Simulation summary

crystal & space group & functional & result \\
\hline
SnAs$_4$S$_7$ & P2$_1$/m & r2SCAN+rVV10 & shortest As–S bond length 2.23 angstrom; shortest Sn–S bond length 2.66 angstrom \\
Ti13Nb3 & Amm2 & DFT-r2SCAN & closest Nb–Nb contact distance 2.79 angstrom; shortest Ti–Nb bond length 2.80 angstrom; closest Ti–Ti contact distance 2.82 angstrom \\
UGa$_2$PbI$_8$ & P2/m & r2SCAN+U & shortest U–I bond length 2.97 angstrom; shortest Ga–I bond length 3.05 angstrom; shortest Pb–I bond length 3.23 angstrom \\
Fe3NiP2 & Pmc21 & DFT-r2SCAN & shortest Fe–P bond length 2.14 angstrom; shortest Ni–P bond length 2.30 angstrom \\
Ba2TeO5 & C2 & DFT-r2SCAN & shortest Te–O bond length 1.85 angstrom; shortest Ba–O bond length 2.64 angstrom \\
KAc2IrO6(O2) & P2/m & DFT-r2SCAN & closest O–O contact distance 1.46 angstrom; shortest Ir–O bond length 1.90 angstrom; shortest Ac–O bond length 2.57 angstrom; shortest K–O bond length 2.78 angstrom \\
Li$_2$Mg$_2$MnFeP$_4$O$_{16}$ & P1 & r2SCAN+U & shortest P–O bond length 1.51 angstrom; shortest Mn–O bond length 1.91 angstrom; shortest Fe–O bond length 1.95 angstrom; shortest Li–O bond length 1.99 angstrom; shortest Mg–O bond length 1.99 angstrom \\
AuRhV$_6$ & Pm$\bar{3}$ & DFT-r2SCAN & closest V–V contact distance 2.35 angstrom; shortest V–Rh bond length 2.67 angstrom; shortest V–Au bond length 2.70 angstrom \\
SnNiCoSc & F$\bar{4}$3m & DFT-r2SCAN & shortest Co–Sn bond length 2.70 angstrom; shortest Sc–Co bond length 2.70 angstrom; shortest Sc–Ni bond length 2.70 angstrom \\
Nb3Zn & Pm-3m & DFT-r2SCAN & closest Nb–Nb contact distance 2.89 angstrom; shortest Nb–Zn bond length 2.89 angstrom \\
Sr2CoGaN & P4/mmm & DFT-r2SCAN & shortest Co–N bond length 1.78 angstrom; shortest Sr–N bond length 2.76 angstrom; shortest Sr–Ga bond length 3.28 angstrom \\
Lu$_5$Si$_3$ & P6$_3$/mcm & DFT-r2SCAN & shortest Lu–Si bond length 2.82 angstrom \\
NiAl & P213 & DFT-r2SCAN & shortest Ni–Al bond length 2.39 angstrom \\
CrAu8In2 & Immm & DFT-r2SCAN & shortest Cr–Au bond length 2.72 angstrom; shortest Au–In bond length 2.81 angstrom; closest Au–Au contact distance 2.84 angstrom \\
AuGe$_2$Se$_2$ & C2/m & r2SCAN+rVV10 & shortest Ge–Se bond length 2.39 angstrom; shortest Au–Ge bond length 2.50 angstrom \\
Sn$_3$Rh$_4$Ca$_2$Sb & P$\bar{4}$m2 & DFT-r2SCAN & shortest Rh–Sn bond length 2.60 angstrom; shortest Rh–Sb bond length 2.62 angstrom; shortest Ca–Sn bond length 3.40 angstrom \\